{"formula": "V_O defect in the interface region of a-SiO2 on a-InGaZnO4", "case": "interface 2, depth 3.0 Å into a-SiO2, 2 silicon neighbors", "xc": "HSE06", "remark": "one site in one model; one charge is only metastable; not converged with the cell's size; this method missed its lab check", "defect level (+2/+1) above E_V of a-InGaZnO4 [eV]": 5.83, "separation between the amorphous InGaZnO4 conduction-band edge and the +2/+1 trap level, E_C − E_t [eV]": -3.20, "defect level (+2/+1) above E_V of a-SiO2 [eV]": 6.79, "separation between the amorphous SiO2 conduction-band edge and the +2/+1 trap level, E_C − E_t [eV]": 0.69, "defect level (+2/0) above E_V of a-InGaZnO4 [eV]": 4.15, "separation between the amorphous InGaZnO4 conduction-band edge and the +2/0 trap level, E_C − E_t [eV]": -1.53}